DFT results

When a surface O atom (bonded to Si, and to Zr of the adsorbate; 0.2 Å below the adsorbate-free surface's top heavy atom) beside the adsorbed product of the step O-Zr(C5H5)(NMe2)2* + O3 → O-Zr(C5H5)(NMe2)(NMeCH2-OOOH)* (earlier: ZrCp(NMe2)3 binds at O-H and loses NMe2 as HNMe2) on SiO$_2$(101) (α-cristobalite, single SiOH: 4.9 nm⁻²) (surface coverage 0.61 nm⁻²) is calculated with r2SCAN ΔSCF on r2SCAN+rVV10 geometries (remark: its lab check passed, but had no case like this; the product may have lower forms), the XPS chemical shift of O 1s from the substrate component is -1.47 eV and the ΔBE_initial(O 1s) vs. substrate peak is -0.63 eV.